DFT results

We ran r²SCAN on copper trifluoride (CuF3) in P6322 (300 K) and found that its median mean free path of heat carriers is 41 nm, its median heat-carrier speed is 3.0 km s⁻¹ and its τ_median of heat-conducting phonons is 12 ps.
We ran r²SCAN+U on CoF2 in Pa-3 (at 600 K) and found that its median mean free path of heat carriers is 5.1 nm, its median heat-carrier speed is 2.9 km s⁻¹ and its τ_median of heat-conducting phonons is 1.6 ps.
We ran r²SCAN+U on TiTaO4 in I41md (at 300 K) and found that its median mean free path of heat carriers is 54 nm, its median heat-carrier speed is 3.0 km s⁻¹ and its τ_median of heat-conducting phonons is 14 ps.
When LiInRh4O8 in F-43m (at 600 K) is calculated with r²SCAN, the median mean free path of heat carriers is 49 nm, the median heat-carrier speed is 3.0 km s⁻¹ and the τ_median of heat-conducting phonons is 15 ps.